Simulation summary

Compound & Space group & Case & Theory & Remark & Result \\
\hline
magnesium aluminium oxide spinel & Fd$\bar{3}$m & Mg self-interstitial, in the growth that favours it most & r2SCAN with HSE06 band edges & further charges may be stable & midgap formation energy 1.44 eV \\
cubic diamond (carbon) & - & Li substitutional & HSE & - & transition level ε(-1/0) measured from the VBM 2.36 eV; transition level ε(-1/0) measured down from the CBM 2.94 eV; transition level ε(-2/-1) measured from the VBM 3.37 eV; transition level ε(-2/-1) measured down from the CBM 1.94 eV; transition level ε(-3/-2) measured from the VBM 4.41 eV; transition level ε(-3/-2) measured down from the CBM 0.89 eV \\
LiZn(CO$_3$)(OH) & Pmn2$_1$ & antisite Zn on the Li sublattice & r2SCAN with HSE06 band edges & - & zero-phonon line for hole capture in charge state -1 4.38 eV; relaxation energy E$_{rel}$ (hole capture, initial charge -1) 1.80 eV; vertical emission energy for radiative hole capture by the -1 state 2.58 eV; emission FWHM at room temperature for hole capture in charge state -1 0.83 eV \\
MgGa2S4 & R-3m & - & HSE & - & theoretical 1L band gap 2.44 eV \\
BeZnGe$_2$As$_4$ & I$\bar{4}$ & As vacancy & DD-RSH-CAM & - & transition level ε(0/+1) measured from the VBM 0.27 eV; transition level ε(0/+1) measured down from the CBM 1.07 eV; transition level ε(-1/0) measured from the VBM 0.57 eV; transition level ε(-1/0) measured down from the CBM 0.77 eV \\
ordered VTe$_{1.5}$Se$_{0.5}$ & Pm & - & r2SCAN+rVV10 & - & overall nucleus-to-nucleus thickness of the 2D sheet 3.48 angstrom; center-to-center distance between adjacent layers in the bulk 6.34 angstrom; shortest interlayer contact 3.60 angstrom \\
ordered Mg$_{0.75}$Zn$_{0.25}$O & Cm & - & r²SCAN & - & mean atomic volume 11.8 Å3/atom \\
K$_3$Cd$_2$SbO$_6$ & C2/m & O vacancy, site 4i at 0.27 0 0.69 & r2SCAN with HSE06 band edges & further charges may be stable & transition level ε(+1/+2) measured from the VBM 1.91 eV; transition level ε(+1/+2) measured down from the CBM 1.42 eV; transition level ε(0/+1) measured from the VBM 2.22 eV; transition level ε(0/+1) measured down from the CBM 1.11 eV \\
tetragonal Sr$_2$CoOsO$_6$ & - & (100) surface, terminated by half a plane of O over half a plane of O and Sr$_2$CoOsO$_2$ & r²SCAN & - & perpendicular relaxation of the outermost oxygen atoms away from the slab's central plane -0.20 angstrom \\
Bi$_2$TeS$_2$ & R3m & Bi vacancy, site 3a at 0 0 0.21, in the growth that favours it most & r2SCAN+rVV10 with HSE06 band edges & further charges may be stable & midgap formation energy 1.48 eV \\
double perovskite Ba$_2$MgMoO$_6$ & - & O vacancy, in the growth that favours it most & r2SCAN with HSE06 band edges & further charges may be stable & formation energy at the VBM for charge state +2 -4.91 eV; formation energy at the VBM for charge state +1 -2.43 eV \\
cubic indium monophosphide & F$\bar{4}$3m & Se dopant on a P site complexed with a Be dopant on an In site & HSE & - & complex binding energy for Be$_{\mathrm{In}}$ (q = -1) + Se$_{\mathrm{P}}$ (q = +1) ⇌ (Be$_{\mathrm{In}}$–Se$_{\mathrm{P}}$) (q = 0) (positive = bound) 0.43 eV \\